orthorhombic GaVO4 (Cmcm), temperature: 300 | Boltzmann equation in r²SCAN+U | orientation-averaged phonon thermal conductivity at T = 300 K from r²SCAN+U Boltzmann transport calculations: 12.66 W/mK | minimum over directions of the lattice thermal conductivity κ_l at 300 K from Boltzmann transport using r2SCAN with a Hubbard U correction: 11.03 W/mK | κ_L,max/κ_L,min at 300 K from the r²SCAN+U phonon BTE: 1.37 | mean fractional phonon linewidth ⟨Γ/ω⟩ at T = 300 K from r²SCAN+U: 1.6 % | r2SCAN+U coherence fraction κ_C/(κ_P + κ_C) at 300 K: 2.75 %